DFT results

When KNaPd4O6 in R3m is calculated with DFT-PBE, the theoretical density is 4.917 g/cm³, the mean nearest-neighbour (NN) spacing is 2.131 Å, the a is 6.195 Å, the unit-cell parameter c is 17.79 Å, the mean separation ⟨d⟩ between potassium and its 6 closest neighbors is 2.667 Å and the mean separation ⟨d⟩ between sodium and its 6 closest neighbors is 2.622 Å.